Computed values

Within r²SCAN+rVV10, Eu₃HgO (space group Pm3̄m) is found to have a net moment of 4.49 μB per atom. MgNiGe2O6 (space group P21/c) was studied in r²SCAN+U, where its net moment equals 0.00 μB per atom. Within r2SCAN meta-GGA, GaCrV3Se8 (space group R3m) is found to have a net moment of 0.62 μB per atom. Within r²SCAN+U, Bi₁₂CrO₂₀ (space group I23) is found to have a net moment of 0.06 μB per atom. MnInCl6 (space group C2) was studied in r²SCAN+U+rVV10, where its net moment equals 0.50 μB per atom. Within r²SCAN+U, V₂P₅O₁₆ (space group P2/c) is found to have a net moment of 0.13 μB per atom. Within r2SCAN meta-GGA, FePd6Au (space group P4/mmm) is found to have a net moment of 0.66 μB per atom. CuNi₂Ge₄O₁₂ (space group P1̄) was studied in r²SCAN+U, where its net moment equals 0.00 μB per atom. Within r2SCAN meta-GGA, alpha-CuMoO₄ is found to have a net moment of 0.06 μB per atom. Within r2SCAN meta-GGA, Cu₃SnF₈ (space group C222) is found to have a net moment of 0.08 μB per atom. BaSr3Zn (space group Pm-3m) was studied in r2SCAN meta-GGA, where its net moment equals 0.00 μB per atom. Within r2SCAN meta-GGA, Eu3PaO6 (space group R-3) is found to have a net moment of 2.00 μB per atom.